formula & symmetry & system & method & remark & result \\
\hline
reaction Ir(hfac)* + O* → Ir* + CF3C(O)2CHC(CF3)O* on Ir(111) & - & hfac: hexafluoroacetylacetonate & harmonic transition-state theory on r2SCAN+rVV10//rev-vdW-DF2 & the same calculation in rev-vdW-DF2 missed its lab check on barriers; the saddle is only one stage's, and another may be higher; DFT didn't follow the whole path & log10 of the forward rate constant in s⁻¹ (200 °C, per site at unit coverages) -10.0; log10 of the forward rate constant in s⁻¹ (300 °C, per site at unit coverages) -6.4; log10 of the forward rate constant in s⁻¹ (400 °C, per site at unit coverages) -3.8; log10 of the backward rate constant in s⁻¹ (300 °C, per site at unit coverages) -1.2 \\
1T-HfS₂ monolayer, free-standing, with one top-side S point vacancy and one Zn atom & - & - & RPBE on r2SCAN+rVV10 geometries & not checked against measurements & barrier to pass through the sheet from where it lands (from above) 2.27 eV; barrier to pass through the sheet from where it lands (from below) 1.71 eV \\
a vacancy of O at the 180° domain wall on (10-10) in wurtzite ZnO & - & the zigzag inversion boundary IDB*, charge 0, one defect per 101 Å² of wall & PBEsol on r2SCAN+rVV10 geometries & not checked against measurements & binding energy to the wall (positive if they attract) 0.087 eV; size of its energy difference between the two domains 0.001 eV \\
the reaction SiI3* → SiI2* + I* on Mo(321) & - & - & rev-vdW-DF2 & this method missed its lab check; a reactant or product has no intact minimum; further bonds break past the saddle & activation barrier from the adsorbed reactant 0.02 eV \\
gas-phase dissociative ionization e⁻ + ZnEt(OSiH3) → Zn(OSiH3) + C2H5⁺ + 2 e⁻ & - & - & B2GP-PLYP-D3(BJ)//ωB97X-D3(BJ) & not checked against measurements & thermochemical threshold energy at 0 K 11.04 eV \\
amorphous oxide with a metal composition of In:Ga:Zn = 1:1:2 & - & O atom (bonded to 2 In and 2 Zn; 2.96 Å from the defect) at an O vacancy holding one H (charge +1; as H on metal; the missing O was bonded to 1 In, 1 Ga and 2 Zn; nearest metals In at 2.0 Å, Zn at 2.3 Å, Zn at 2.4 Å, Ga at 2.7 Å and Zn at 3.5 Å) & r2SCAN & such values missed their lab check; a learned potential made the glass; includes a lasting rearrangement of the glass & quadrupole coupling C_Q of ¹⁷O 1.37 MHz; field-gradient asymmetry η 0.61 \\
H adatom on clean m-ZrO₂(001) & - & 0.93 adsorbates per nm² & RPBE-D3//r2SCAN+rVV10 & not checked against measurements; the surface is metastable, as it has a lower form & adsorption energy (negative if bound) -1.52 eV; adsorption energy (against half a free H2 molecule) 0.77 eV \\
low-cristobalite SiO₂(101) with 4.9 single silanol groups per square nanometre & - & reaction O-H* + Si(nPr)Cl3 → O-Si(nPr)Cl2* + HCl (first ligand exchange), periodic surface cell, 1.63 nm² & transition-state theory on rev-vdW-DF2//r2SCAN+rVV10 & r2SCAN+rVV10 missed its lab check on barriers; a higher saddle may lie on the way & log10 of the rate constant of crossing the barrier in s⁻¹ (from the adsorbed state, 300 °C) 3.9; log10 of the rate constant of crossing the barrier in s⁻¹ (from the adsorbed state, 400 °C) 5.0 \\
gas-phase DEA reaction Ti(O)H₂ + e⁻ → Ti(O)H + H⁻ & - & - & PBE0-D3(BJ)//ωB97X-D3(BJ) & not checked against measurements & thermochemical threshold energy at 0 K 1.93 eV \\
an isolated pair of neutral S and Cr atoms & - & lowest electronic state found, spin-unrestricted & scalar-relativistic MP2 & unlike r2SCAN's & net number of unpaired spins (1.4 Å apart) 2; net number of unpaired spins (1.5 Å apart) 2 \\
transition state of the first step of aqueous silicon–nitrogen bond cleavage by H₂F₃⁻ in the silicon nitride model compound Si(OH)₃–N(SiH₃)₂ & - & 3 further explicit waters, etchant at 1 mol/L, associative path; at this point: Si-F forms & ωB97M-V/SMD//B3LYP-D4 & - & Si-N Wiberg bond order (bond to the leaving group) 0.73; intrinsic atomic orbital charge on the central Si 1.86 e; intrinsic atomic orbital charge on the leaving N -1.34 e; Si-F Wiberg bond order (forming bond) 0.19 \\
monoclinic HfO2 & P21/c & La on Hf's site next to interstitial H, net spin 1 μB at charge +1 and 0 μB at charge 0, in a metastable form at charge 0 & HISS & the host also self-traps holes; such values missed their lab check & vertical photoionization energy (hole release from charge +1) 2.71 eV \\